Computed values

| crystal | symmetry | case | theory | net spin moment of the cell [μB] | largest spin moment on one atom [μB] |
|---|---|---|---|---|---|
| Na2SrPbCl6 | R3 | neutral Na vacancy (site 1 of 2), 40-atom cell | r2SCAN meta-GGA | 1 | 0.056 |